We ran rev-vdW-DF2 on SiH4 adsorbed on Si-terminated PtSi(011) (axes b < a < c) precovered with 3.8 CH2CHCH2 per nm² (1.58 nm² cell) and found that its net QTAIM charge on the adsorbate is 0.00 e, its work function change upon adsorption, ΔΦ is 0.01 eV and its highest adsorbate normal-mode frequency (harmonic approximation) is 2177 cm-1.
We ran rev-vdW-DF2 on Si2Cl6 on Co/Si-terminated CoSi(100) with preadsorbed acac (2.6 nm⁻²) (1.56 nm² cell, acac: acetylacetonate) and found that its net QTAIM charge on the adsorbate is 0.00 e, its work function change upon adsorption, ΔΦ is 0.15 eV and its highest adsorbate normal-mode frequency (harmonic approximation) is 596 cm-1.
When OH adsorbed on the Ir(211) surface precovered with 12.8 × 10^14 F atoms/cm² (1.09 nm² cell) is calculated with rev-vdW-DF2 (remark: the layer rearranges into a higher form than its reference, and a lower one may exist), the net QTAIM charge on the adsorbate is -0.27 e, the work function change upon adsorption, ΔΦ is -0.04 eV and the highest adsorbate normal-mode frequency (harmonic approximation) is 2604 cm-1.
We ran r2SCAN+rVV10 on CO2 on θ-TaN(0001) with a full NH layer in place of the next N layer (coverage 1.12 per nm², intact) (remark: an idealized termination) and found that its net atoms-in-molecules (Bader) charge on the adsorbate is -0.02 e and its adsorption-induced work function change is 0.01 eV.
We ran r2SCAN+rVV10 on (2,4-dimethylpentadienyl)(ethylcyclopentadienyl)ruthenium adsorbed on bare RuO2(110) (coverage 0.85 per nm², intact) (remark: partly dissociated, with a bond stretched by over 18%; the slab's magnetism is unchecked; the slab's magnetism is probably much exaggerated) and found that its net atoms-in-molecules (Bader) charge on the adsorbate is 1.29 e.
We ran rev-vdW-DF2 on CO2 adsorbed on the Ru(10-15) surface precovered with 14.8 × 10^14 O atoms/cm² (1.35 nm² cell) (remark: the search may have missed a lower arrangement of the layer) and found that its net QTAIM charge on the adsorbate is 0.03 e, its work function change upon adsorption, ΔΦ is -0.37 eV and its highest adsorbate normal-mode frequency (harmonic approximation) is 2329 cm-1.
When CH3C(CH)O adsorbed on Pt(111) is calculated with rev-vdW-DF2, the net QTAIM charge on the adsorbate is -0.17 e, the Δφ on adsorption at 1.29 nm² per adsorbate is -0.84 eV and the highest adsorbate normal-mode frequency (harmonic approximation) is 3063 cm-1.
We ran rev-vdW-DF2 on SiH3 adsorbed on Si-terminated NbSi2(10-12) precovered with 16.3 F per nm² (1.53 nm² cell) (remark: the surface itself rearranges; the layer rearranges into a higher form than its reference, and a lower one may exist; the layer has a lower arrangement that the search missed; may include a further rebuilding of the surface) and found that its net QTAIM charge on the adsorbate is 0.39 e, its work function change upon adsorption, ΔΦ is -0.18 eV and its highest adsorbate normal-mode frequency (harmonic approximation) is 2236 cm-1.